Simulation summary

Calculations on Au substituting for Cu in CuIn5 (space group I4/mcm) (1 in 4) with HSE06 (remark: doubtful: it includes the strain energy of another functional's geometry) yield a substitution energy E_sub of -0.5 eV.

Calculations on the point defect Ir_Ta (6-fold site) in tetragonal Ta3B2 (space group P4/mbm, no. 127) (1 in every 18 substituted) with r2SCAN+rVV10 yield a substitution energy E_sub of 1.9 eV.

Calculations on Sn substituting for Ti in Ti2GaN (space group P63/mmc) (1 in 16) with LDA (remark: doubtful: it includes the strain energy of another functional's geometry) yield a substitution energy E_sub of 4.7 eV.

Calculations on the point defect Ga_Co in trigonal Fe2Co (space group P-3m1, no. 164) (1 in every 9 substituted) with r²SCAN yield a substitution energy E_sub of 0.2 eV.

Calculations on B substituting for Cu (site 1 of 2) in Cu3Nb2O8 (space group P-1) (1 in 6) with SevenNet-l3i5 (machine-learned potential) (remark: not the ground state) yield a substitution energy E_sub of -3.7 eV.

Calculations on the point defect O_N (site 8 of 8) in rhombohedral YScN2 (space group R3m, no. 160) (1 in every 24 substituted) with HSE06 (remark: doubtful: it includes the strain energy of another functional's geometry) yield a substitution energy E_sub of -3.2 eV.

Calculations on the point defect Li_Zn in hexagonal Nb4ZnSnC2 (space group P-6m2, no. 187) (1 in every 4 substituted) with PET-OMat-S (machine-learned potential) yield a substitution energy E_sub of 0.9 eV.

Calculations on the point defect Si_Al (site 2 of 3) in monoclinic Ga5Al3Sb8 (space group Cm, no. 8) (1 in every 6 substituted) with MACE-MPA-0+D3(BJ) (machine-learned potential) yield a substitution energy E_sub of 0.9 eV.

Calculations on Na substituting for K (site 2 of 2) in K2SrSnCl6 (space group R3) (1 in 6) with r²SCAN yield a substitution energy E_sub of 0.4 eV.

Calculations on the point defect Pd_Pt in tetragonal PtIn6 (space group P4/mmm, no. 123) (1 in every 4 substituted) with MACE-MPA-0 (machine-learned potential) yield a substitution energy E_sub of 0.1 eV.

With r2SCAN+SOC, we obtain for Li substituting for Zn in NbIrZn (space group P-62m) (1 in 9) (remark: doubtful: it includes the strain energy of another functional's geometry) a substitution energy E_sub of 0.7 eV.

With r2SCAN+rVV10, we obtain for the point defect Sb_S (site 1 of 2) in tetragonal SnS (tin(II) sulfide) (space group P4/m, no. 83) (1 in every 16 substituted) (remark: doubtful: it includes the strain energy of another functional's geometry) a substitution energy E_sub of 1.7 eV.

Calculations on the point defect Si_C in hexagonal Ta3AlC2 (space group P63/mmc, no. 194) (1 in every 16 substituted) with PBEsol yield a substitution energy E_sub of 4.0 eV.

Calculations on the point defect Sr_In in zinc-blende indium(III) arsenide (space group F-43m, no. 216) (1 in every 16 substituted) with r²SCAN yield a substitution energy E_sub of 0.1 eV.

Calculations on Rb substituting for K in KCuO (space group I4/mmm) (1 in 12) with WC yield a substitution energy E_sub of 0.1 eV.

Calculations on the point defect Ge_Si in cubic MgRuRhSi (space group F-43m, no. 216) (1 in every 8 substituted) with rev-vdW-DF2 (remark: doubtful: it includes the strain energy of another functional's geometry) yield a substitution energy E_sub of 0.8 eV.

Calculations on the point defect Mn_Cr in tetragonal Cr2B (dichromium boride) (space group I4/mcm, no. 140) (1 in every 16 substituted) with PBEsol yield a substitution energy E_sub of -0.1 eV.

Calculations on the point defect Bi_Sn (site 6 of 7) in orthorhombic Sn7Si9 (space group Pmm2, no. 25) (1 in every 14 substituted) with r²SCAN yield a substitution energy E_sub of 1.0 eV.

With PET-MAD-S 1.6 (machine-learned potential), we obtain for the point defect Cd_Al (4-fold site) in orthorhombic SrAg2Al2 (space group Cmme, no. 67) (1 in every 12 substituted) a substitution energy E_sub of 0.1 eV.

With PBEsol, we obtain for Sb substituting for As in La2AsSe (space group Pmmn) (1 in 8) a substitution energy E_sub of 0.9 eV.

With r2SCAN+SOC, we obtain for the point defect Zn_Mg in tetragonal MgScIrPt (space group P4mm, no. 99) (1 in every 8 substituted) (remark: doubtful: it includes the strain energy of another functional's geometry) a substitution energy E_sub of 0.5 eV.

With PBEsol, we obtain for the point defect Au_Ni (4-fold site) in orthorhombic Ni5B3 (space group Fmmm, no. 69) (1 in every 20 substituted) a substitution energy E_sub of 2.8 eV.

With optPBE-vdW, we obtain for the point defect Au_Ta (site 1 of 3) in orthorhombic Ta5Si3 (pentatantalum trisilicide) (space group Fmmm, no. 69) (1 in every 20 substituted) (remark: doubtful: it includes the strain energy of another functional's geometry) a substitution energy E_sub of 2.3 eV.

With PET-OMat-S (machine-learned potential), we obtain for the point defect In_Zn in tetragonal MnNi3Zn2 (space group P4/mmm, no. 123) (1 in every 8 substituted) a substitution energy E_sub of 0.5 eV.